Computed values

Within DFT-PBEsol, La2AsTe (R-3m) (-1% biaxial strain in the (11-20) plane) is found to have a DOS within ~0.2 eV of E$_F$ of 0.436 states/eV per atom, an average v$_F$ of 5.507 10⁵ m/s, an E(ε) − E(0) of 2.323 meV/atom and a mean in-plane stress σ$_∥$ (positive = tensile) of -1.252 GPa.

V$_2$GaC (R-3m) was studied in DFT (r2SCAN), where its DOS within ~0.2 eV of E$_F$ equals 0.603 states/eV per atom, its average v$_F$ equals 3.287 10⁵ m/s, its free-carrier plasma energy averaged over all directions equals 4.100 eV, its ω$_p$ (basal plane) equals 4.027 eV, its intraband plasma energy for polarisation parallel to the c axis equals 4.241 eV and its (ρλ)_avg over directions equals 11.80 10⁻¹⁶ Ω m².

TaNb$_3$Ti$_2$C$_3$ (P3m1) was studied in OFR2, where its DOS within ~0.2 eV of E$_F$ equals 0.792 states/eV per atom.

Within WC, GaAl$_2$P$_3$ (Immm) (cell parameters taken from GaAl$_2$As$_3$) is found to have a DOS within ~0.2 eV of E$_F$ of 0.517 states/eV per atom.

In2H2IBr3 (P3m1) was studied in MS2, where its DOS within ~0.2 eV of E$_F$ equals 0.166 states/eV per atom.

Hf$_2$TaCu (P4/mmm) was studied in DFT (r2SCAN), where its DOS within ~0.2 eV of E$_F$ equals 0.938 states/eV per atom, its average v$_F$ equals 3.326 10⁵ m/s, its free-carrier plasma energy averaged over all directions equals 4.492 eV, its ω$_p$ (basal plane) equals 5.007 eV, its intraband plasma energy for polarisation parallel to the c axis equals 3.224 eV and its (ρλ)_avg over directions equals 10.37 10⁻¹⁶ Ω m².

TiW$_2$CN$_2$ (Cm) was studied in DFT-PBEsol, where its DOS within ~0.2 eV of E$_F$ equals 0.116 states/eV per atom, its Voigt–Reuss–Hill shear modulus equals 271.0 GPa, its Young's modulus (Voigt–Reuss–Hill average) equals 654.2 GPa, its free-carrier plasma energy averaged over all directions equals 1.669 eV, its (ρλ)_avg over directions equals 70.84 10⁻¹⁶ Ω m² and its Poisson's ratio (Hill) equals 0.207.

Within hybrid DFT (HSE06), Zn$_2$Al (Cmmm) (cell parameters taken from Ag$_2$Al) is found to have a DOS within ~0.2 eV of E$_F$ of 0.281 states/eV per atom.

Within DFT-PBEsol, HfFeNiSi2 (I-4m2) (-2.4% uniaxial strain along [001], other dimensions held) is found to have a DOS within ~0.2 eV of E$_F$ of 0.587 states/eV per atom, an E(ε) − E(0) of 8.484 meV/atom and a uniaxial stress (+ tensile, − compressive) of -8.554 GPa.

Within HSE12, Hf2AlO (P63/mmc) is found to have a DOS within ~0.2 eV of E$_F$ of 0.333 states/eV per atom.

Cd3GeN (Pm-3m) was studied in WC, where its DOS within ~0.2 eV of E$_F$ equals 0.475 states/eV per atom.

GaRh3 (I4/mmm) was studied in DFT (r2SCAN), where its DOS within ~0.2 eV of E$_F$ equals 0.729 states/eV per atom, its average v$_F$ equals 2.374 10⁵ m/s, its free-carrier plasma energy averaged over all directions equals 3.126 eV, its ω$_p$ (basal plane) equals 3.175 eV, its intraband plasma energy for polarisation parallel to the c axis equals 3.025 eV and its (ρλ)_avg over directions equals 20.47 10⁻¹⁶ Ω m².

Sn$_3$CuO$_4$ (Amm2) was studied in hybrid DFT (HSE06), where its DOS within ~0.2 eV of E$_F$ equals 0.172 states/eV per atom.

TiCu$_3$S$_4$ (P-43m) was studied in DFT (r2SCAN) (remark: doubtful: the average over energy may be far from the value at the Fermi level itself, and can even change the other way), where its DOS within ~0.2 eV of E$_F$ equals 0.997 states/eV per atom.

YTeF (P4/nmm) was studied in DFT-PBEsol, where its DOS within ~0.2 eV of E$_F$ equals 0.184 states/eV per atom.

Mn2CoGa (F-43m) (+2.4% biaxial strain in the (111) plane) was studied in PBEsol+SOC, where its DOS within ~0.2 eV of E$_F$ equals 0.969 states/eV per atom, its maximum atom-resolved spin moment equals 3.267 μB and its magnitude of the largest atomic orbital magnetic moment equals 0.064 μB.

Within DFT (r2SCAN), CaYB$_4$ (P6/mmm) (cell parameters taken from CaScB$_4$) is found to have a DOS within ~0.2 eV of E$_F$ of 0.232 states/eV per atom, a free-carrier plasma energy averaged over all directions of 3.887 eV, an ω$_p$ (basal plane) of 4.639 eV, an intraband plasma energy for polarisation parallel to the c axis of 1.509 eV, a (ρλ)_avg over directions of 18.35 10⁻¹⁶ Ω m² and a resistivity–mean free path product in the basal plane of 12.96 10⁻¹⁶ Ω m².

Within r2SCAN+SOC, Pt5Au (P4/mmm) (-2.4% biaxial strain in the (001) plane) is found to have a DOS within ~0.2 eV of E$_F$ of 1.207 states/eV per atom and a mean in-plane stress σ$_∥$ (positive = tensile) of -6.304 GPa.

SrCa2Si (P4/mmm) (on the lattice of SrCa2Ga) was studied in DFT-PBEsol, where its DOS within ~0.2 eV of E$_F$ equals 0.888 states/eV per atom, its average v$_F$ equals 3.534 10⁵ m/s, its free-carrier plasma energy averaged over all directions equals 3.659 eV, its ω$_p$ (basal plane) equals 3.705 eV, its intraband plasma energy for polarisation parallel to the c axis equals 3.563 eV and its (ρλ)_avg over directions equals 18.03 10⁻¹⁶ Ω m².

Within r2SCAN+D3(BJ), NbCdI4 (C2/m) (on the lattice of VCdI4) is found to have a DOS within ~0.2 eV of E$_F$ of 1.037 states/eV per atom.

MoSi2-type Ti2Pd (I4/mmm) (-4.5% biaxial strain in the (100) plane) was studied in DFT (r2SCAN), where its DOS within ~0.2 eV of E$_F$ equals 0.755 states/eV per atom, its average v$_F$ equals 3.662 10⁵ m/s, its E(ε) − E(0) equals 48.66 meV/atom and its mean in-plane stress σ$_∥$ (positive = tensile) equals -9.987 GPa.

ScTi$_4$Cu (P4/mmm) was studied in r2SCAN+SOC, where its DOS within ~0.2 eV of E$_F$ equals 0.774 states/eV per atom.

Mo$_4$WRu$_3$ (I4/mmm) was studied in hybrid DFT (HSE06), where its DOS within ~0.2 eV of E$_F$ equals 0.968 states/eV per atom.

Within DFT-PBEsol, CaCuF6 (R-3) (+0.8% biaxial strain in the (0001) plane) (remark: doubtful: the average over energy may be far from the value at the Fermi level itself, and can even change the other way) is found to have a DOS within ~0.2 eV of E$_F$ of 0.664 states/eV per atom.

HfAgNiCu (Pmmm) was studied in LDA (VWN), where its DOS within ~0.2 eV of E$_F$ equals 0.610 states/eV per atom and its average v$_F$ equals 4.440 10⁵ m/s.

ordered Si$_{2.5}$Ge$_{0.5}$C$_2$ (I-4m2) was studied in DFT (r2SCAN), where its DOS within ~0.2 eV of E$_F$ equals 0.139 states/eV per atom.

Within hybrid DFT (HSE06), CaScLi2Ga2 (P-3m1) (+4.5% biaxial strain in the (0001) plane) is found to have a DOS within ~0.2 eV of E$_F$ of 0.491 states/eV per atom, an E(ε) − E(0) of 30.03 meV/atom and a mean in-plane stress σ$_∥$ (positive = tensile) of 4.614 GPa.

Within DFT (r2SCAN), Sc2RhZn3 (R-3m) is found to have a DOS within ~0.2 eV of E$_F$ of 0.694 states/eV per atom, a free-carrier plasma energy averaged over all directions of 4.608 eV, an ω$_p$ (basal plane) of 4.748 eV, an intraband plasma energy for polarisation parallel to the c axis of 4.314 eV, a (ρλ)_avg over directions of 10.42 10⁻¹⁶ Ω m² and a resistivity–mean free path product in the basal plane of 10.12 10⁻¹⁶ Ω m².

Within AM05, Al$_4$Se$_3$O$_2$ (C2/m) is found to have a DOS within ~0.2 eV of E$_F$ of 0.206 states/eV per atom.

Within MS1, HfNbSi2As2 (P4mm) is found to have a DOS within ~0.2 eV of E$_F$ of 0.240 states/eV per atom.

NbFe$_2$In (Fm-3m) (-1% isotropic strain within the (110) plane) was studied in revTPSS, where its DOS within ~0.2 eV of E$_F$ equals 0.226 states/eV per atom, its average v$_F$ equals 1.448 10⁵ m/s, its E(ε) − E(0) equals 4.103 meV/atom and its mean in-plane stress σ$_∥$ (positive = tensile) equals -4.382 GPa.

Within WC, Sn$_2$AsSe (R-3m) (cell parameters taken from Sn$_2$AsTe) is found to have a DOS within ~0.2 eV of E$_F$ of 0.624 states/eV per atom.